First-principles data

Q: What does HISS give for interstitial H in amorphous InGaZnO4 of low density (4.75 g/cm³) (remark: a learned potential made the glass; not checked against measurements)?
A: The site-to-site spread (SD) of the lowest single-hop O–O proton transfer barrier, q = +1 is 0.29 eV.